Formula; System; Theory; Remark; Isotropic ¹¹B hyperfine coupling a [MHz]; Axial ¹¹B hyperfine coupling b (A∥ = a + 2b) [MHz]
zinc-blende boron nitride; Mg(B)-Mg(B) complex, charge -1, spin 1/2, about C2v symmetry, nucleus: B with 4 N at 1.51 to 1.58 Å, 2.95 Å from the atom with the most spin, mean of 4 alike; r2SCAN on HSE06 geometries; in a test radical the isotropic part was over 25% off the all-electron value; -5.70; 0.58